Zn3MgSe4 (P-43m), Sn replacing Zn (SnZn), an ordered alloy by DFT-r2SCAN => minimum Sn–Se interatomic distance in charge state +2 2.55 Å, distance of the Sn atom from the lattice site, charge +2 0.01 Å